Within PBEsol, alpha-LiH2N (I-4) (-4.5% biaxial strain in the (110) plane) is found to have a lowest optical phonon at the zone centre (negative if imaginary) of 76.45 cm⁻¹, a mean electronic relative permittivity of 2.894 and a long-wavelength refractive index (mean over directions) of 1.701.

GaAlSeS (P3m1, trigonal) (+2.4% biaxial strain in the (0001) plane) was studied in PBE+D3(BJ), where its lowest optical phonon at the zone centre (negative if imaginary) equals 24.63 cm⁻¹.

Within PET-MAD-S 1.6 (machine-learned potential), Ti4CN3 (Pmmm, orthorhombic) is found to have a lowest optical phonon at the zone centre (negative if imaginary) of 187.3 cm⁻¹.

cadmium germanium nitride (CdGeN2) (R3m, rhombohedral) was studied in PET-OMAD-S (machine-learned potential), where its lowest optical phonon at the zone centre (negative if imaginary) equals 81.98 cm⁻¹.

Pb2SSe (P3m1) was studied in PET-OMat-S (machine-learned potential), where its lowest optical phonon at the zone centre (negative if imaginary) equals 36.90 cm⁻¹.

RuIr (P4/mmm, tetragonal) (+2.25% biaxial strain in the (001) plane) was studied in PBE, where its lowest optical phonon at the zone centre (negative if imaginary) equals 138.7 cm⁻¹.

TaPtSi (F-43m) (on the lattice of TaNiSi) was studied in PBEsol, where its lowest optical phonon at the zone centre (negative if imaginary) equals 249.7 cm⁻¹.

Mg2PBr (R3m, rhombohedral) was studied in PET-OMat-S+D3(BJ) (machine-learned potential), where its lowest optical phonon at the zone centre (negative if imaginary) equals 47.08 cm⁻¹.

Within PBEsol, Ba2BiTaO6 (Pmm2) is found to have a lowest optical phonon at the zone centre (negative if imaginary) of 33.06 cm⁻¹, a mean electronic relative permittivity of 4.840 and a long-wavelength refractive index (mean over directions) of 2.200.

In4Al4P4Sb3As (R3m, rhombohedral) (-1% biaxial strain in the (0001) plane) was studied in PET-MAD-S 1.6 (machine-learned potential), where its lowest optical phonon at the zone centre (negative if imaginary) equals 39.67 cm⁻¹.

Within PBE, Pb2ZnSSe2 (I-4m2, tetragonal) is found to have a lowest optical phonon at the zone centre (negative if imaginary) of -36.50 cm⁻¹.

Within Tersoff (force field), SiGe (P3m1) (at 1 GPa) is found to have a lowest optical phonon at the zone centre (negative if imaginary) of 78.84 cm⁻¹.

Within rVV10, W2Mo2S5Se3 (P3m1, trigonal) (+3.6% biaxial strain in the (0001) plane) is found to have a lowest optical phonon at the zone centre (negative if imaginary) of 15.83 cm⁻¹.

Within PET-OMat-S (machine-learned potential), Al3V2As3 (R32) is found to have a lowest optical phonon at the zone centre (negative if imaginary) of 57.10 cm⁻¹.

Within PBEsol, SrCaAsBr (Pmm2, orthorhombic) (on the lattice of SrCaAsI) is found to have a lowest optical phonon at the zone centre (negative if imaginary) of 45.06 cm⁻¹.

Ca3In (Fm-3m, cubic) (+0.75% biaxial strain in the (111) plane) was studied in PBEsol, where its lowest optical phonon at the zone centre (negative if imaginary) equals 80.49 cm⁻¹.

YAl3Ga2N6 (P3m1) (-3.6% biaxial strain in the (0001) plane) was studied in PET-OMat-S (machine-learned potential), where its lowest optical phonon at the zone centre (negative if imaginary) equals 83.83 cm⁻¹.

Within PET-OMAD-S (machine-learned potential), magnesium germanium nitride (MgGeN2) (P3m1, trigonal) is found to have a lowest optical phonon at the zone centre (negative if imaginary) of 121.7 cm⁻¹.

tin triphosphide (SnP3) (R-3m, rhombohedral) (at 2 GPa) was studied in PBE, where its lowest optical phonon at the zone centre (negative if imaginary) equals 69.15 cm⁻¹.

LaBi2FeO6 (R3) was studied in PET-OMat-S (machine-learned potential), where its lowest optical phonon at the zone centre (negative if imaginary) equals 75.54 cm⁻¹.

Al3N2P (Imm2, orthorhombic) was studied in LDA, where its lowest optical phonon at the zone centre (negative if imaginary) equals 182.3 cm⁻¹.

Sr3GeSe (P3m1, trigonal) was studied in MACE-MPA-0 (machine-learned potential), where its lowest optical phonon at the zone centre (negative if imaginary) equals 34.52 cm⁻¹.

Within PET-OMat-S (machine-learned potential), Ni4CuAl3 (P4/mmm, tetragonal) is found to have a lowest optical phonon at the zone centre (negative if imaginary) of 136.3 cm⁻¹.

Within MACE-MPA-0+D3(BJ) (machine-learned potential), YInAl2O6 (Cm) is found to have a lowest optical phonon at the zone centre (negative if imaginary) of 64.93 cm⁻¹.

ordered AlP0.5As0.5 (P3m1, trigonal) (-2% uniaxial strain along [0001]) was studied in PBEsol, where its lowest optical phonon at the zone centre (negative if imaginary) equals 78.13 cm⁻¹ and its mean electronic relative permittivity equals 8.941.

HgBe3S3Se (P3m1, trigonal) was studied in PBE, where its lowest optical phonon at the zone centre (negative if imaginary) equals 22.67 cm⁻¹.

arsenous iodide (AsI3) (R-3, rhombohedral) (at 4 GPa) was studied in rev-vdW-DF2, where its lowest optical phonon at the zone centre (negative if imaginary) equals 51.75 cm⁻¹.

Within r²SCAN, Ti2CSn MAX phase (P63/mmc) is found to have a lowest optical phonon at the zone centre (negative if imaginary) of 70.57 cm⁻¹.

LiCaGa (P-6m2, hexagonal) (on the lattice of LiCaSn) was studied in r²SCAN, where its lowest optical phonon at the zone centre (negative if imaginary) equals 47.57 cm⁻¹.

Within LDA, In3PAs2 (Imm2, orthorhombic) is found to have a lowest optical phonon at the zone centre (negative if imaginary) of 52.56 cm⁻¹.

ordered KI0.75Cl0.25 (Pm-3m, cubic) was studied in PBE, where its lowest optical phonon at the zone centre (negative if imaginary) equals -32.28 cm⁻¹.

gamma-Si3N4 (Fd-3m) (+0.5% biaxial strain in the (001) plane) was studied in PBE, where its lowest optical phonon at the zone centre (negative if imaginary) equals 298.2 cm⁻¹, its mean electronic relative permittivity equals 5.316, its long-wavelength refractive index (mean over directions) equals 2.306 and its birefringence (extraordinary less ordinary index) equals -0.008. When unstrained Si3N4 (phase not stated) is measured, the electronic permittivity is 4 and the refractive index is 2.1 (single crystal, 298 K, bulk crystalline).